DFT results

BiAl(BO3)2 [C2]; r²SCAN; r2SCAN-BTE κl ∥ a at 300 K: 3.34 W/(m·K); component of the lattice thermal conductivity tensor along b at 300 K (DFT-r2SCAN, BTE): 1.23 W/(m·K); κL along c at 300 K (r2SCAN-BTE): 2.47 W/(m·K); MFP below which phonons contribute 50% of κ_lat at 300 K (r²SCAN, BTE): 15.7 nm; Tr(κL)/3 of the isotopically pure material at 300 K (BTE, r2SCAN functional): 2.13 W/(m·K); Γ_4ph/Γ_total of heat-carrying phonons at 300 K (r2SCAN, BTE): 37.0 %